First-principles data

Within DFT-LDA, wurtzite-type AlN with indium substituted on 4.17% and lutetium on 4.17% of the cation sites (stress-free, single Al44In2Lu2N48 special quasirandom structure, collective polarization reversal through the hexagonal-BN-like intermediate) (remark: the same calculation in r2SCAN+rVV10 missed its lab check; real films switch at far lower fields) is found to have an intrinsic coercive field from the path's steepest slope (forward) of 27.1 MV/cm and an intrinsic coercive field from the path's steepest slope (backward) of 27.1 MV/cm.

w-ZnO with 4.17% Ti and 4.17% compensating vacancies on the cation sublattice (stress-free, single Zn44Ti2O48 special quasirandom structure, collective polarization reversal through the hexagonal-BN-like intermediate) was studied in DFT-LDA (remark: the same calculation in r2SCAN+rVV10 missed its lab check; real films switch at far lower fields), where its intrinsic coercive field from the path's steepest slope (forward) equals 11.9 MV/cm and its intrinsic coercive field from the path's steepest slope (backward) equals 11.9 MV/cm.